DFT results

* Cu (copper) [Fm-3m], Cl-S complex formed by replacing two Cu atoms with one Cl and one S, 108-site supercell, 3.03 Å apart, on lattice sites 2.53 Å apart, sharing no host neighbours: r²SCAN minimum S-Cu distance 2.31 Å, S off-site displacement 0.29 Å